Within MACE-MPA-0 (machine-learned potential), Pd7Al in I4/mmm (+1.6% biaxial strain in the (001) plane) is found to have a volume per atom of 15.3 Å³ per atom.
Nb7Ni6 μ phase (at 5 GPa) was studied in DFT (r2SCAN), where its ΔV/V equals -2.236 %.
Within DFT-PBEsol, CuGe2As3 in Cc is found to have a formation energy of -0.01 eV/atom.
Within PET-OMat-S (machine-learned potential), tetragonal Cr8InGa in #83 is found to have a volume per atom of 12.7 Å³ per atom.